DFT results

With r²SCAN, we obtain for Ba2MgIn7 [P-4m2] an absorption cross section per particle volume (C_abs/V) for a small sphere immersed in water, 400 to 700 nm of 13 μm²/μm³ and an absorption cross section per particle volume (C_abs/V) for a small sphere immersed in water, 700 to 1350 nm of 5.0 μm²/μm³.